Computed values

Calculations on PuK3Cs2O6 (space group C2/m, monoclinic) with r2SCAN shifted to the HSE06 gap yield a principal index of refraction at λ = 589 nm with vibration direction 27° from c of 1.92, a refractive index at 589 nm for light polarized at 49° to a of 1.94 and a refractive index nb at 589 nm of 1.94.